Calculated properties

Compound, Symmetry, System, Functional, Remark, Result
ThO2, Fm-3m, "H substituting for O, 1 in 16", DFT (r2SCAN), -, substitution energy 6.47 eV
FeNiB2, P21/m, "(010) surface, 10.6 Å film", DFT (PBEsol), doubtful, specific surface energy 3.31 J/m2
PdTe2, -, "thin (10-10)-oriented layer, t ≈ 10 Å, outermost Te atoms replaced with Se", DFT (PBEsol), -, mean nearest-neighbour distance 2.595 Å; out-of-plane distance between the outermost atoms 8.583 Å; shortest interatomic distance between a substituted site and the remainder of the film 2.544 Å
SnSi5C6, P3m1, "B on the C site (site 2 of 6), 1 of 24 replaced", DFT (r2SCAN), -, substitution energy 2.01 eV